| Crystal | Symmetry | Functional | Result |
|---|---|---|---|
| InZnNbTi | #47 | r2SCAN | ε_2 at 0.5 eV excluding the intraband (Drude) term 63; ε_2 at 0.75 eV excluding the intraband (Drude) term 39; ε_2 at 1 eV excluding the intraband (Drude) term 30; ε_2 at 1.25 eV excluding the intraband (Drude) term 25; ε_2 at 1.5 eV excluding the intraband (Drude) term 21; ε_2 at 2 eV excluding the intraband (Drude) term 17 |
| ZnNi₆Co | #123 | r2SCAN | ε_2 at 3 eV excluding the intraband (Drude) term 11; ε_2 at 5 eV excluding the intraband (Drude) term 4.8 |
| Bi₂SnSc₆Te₃ | #12 | r2SCAN+rVV10 | ε_2 at 3 eV excluding the intraband (Drude) term 11; ε_2 at 5 eV excluding the intraband (Drude) term 8.4 |
| PtMoZr₂ | #123 | r2SCAN | ε_2 at 0.5 eV excluding the intraband (Drude) term 57; ε_2 at 0.75 eV excluding the intraband (Drude) term 56; ε_2 at 1 eV excluding the intraband (Drude) term 43; ε_2 at 1.25 eV excluding the intraband (Drude) term 36; ε_2 at 1.5 eV excluding the intraband (Drude) term 30; ε_2 at 2 eV excluding the intraband (Drude) term 26 |
| Ag₆LaBa₂ | #191 | r2SCAN | ε_2 at 0.5 eV excluding the intraband (Drude) term 32; ε_2 at 0.75 eV excluding the intraband (Drude) term 32; ε_2 at 1 eV excluding the intraband (Drude) term 28; ε_2 at 1.25 eV excluding the intraband (Drude) term 22; ε_2 at 1.5 eV excluding the intraband (Drude) term 16; ε_2 at 2 eV excluding the intraband (Drude) term 12 |
| Sr2MgSbO6 | R-3 | r2SCAN | ε_2 at 0.5 eV excluding the intraband (Drude) term 8.5; ε_2 at 0.75 eV excluding the intraband (Drude) term 4.0; ε_2 at 1 eV excluding the intraband (Drude) term 2.0; ε_2 at 1.25 eV excluding the intraband (Drude) term 1.5; ε_2 at 1.5 eV excluding the intraband (Drude) term 1.2; ε_2 at 2 eV excluding the intraband (Drude) term 0.16 |
| TiTaNiPt | P4mm | r2SCAN | ε_2 at 3 eV excluding the intraband (Drude) term 17; ε_2 at 5 eV excluding the intraband (Drude) term 12 |
| PtPd₄CrP | #123 | r2SCAN | ε_2 at 0.5 eV excluding the intraband (Drude) term 56; ε_2 at 0.75 eV excluding the intraband (Drude) term 42; ε_2 at 1 eV excluding the intraband (Drude) term 30; ε_2 at 1.25 eV excluding the intraband (Drude) term 27; ε_2 at 1.5 eV excluding the intraband (Drude) term 28; ε_2 at 2 eV excluding the intraband (Drude) term 28 |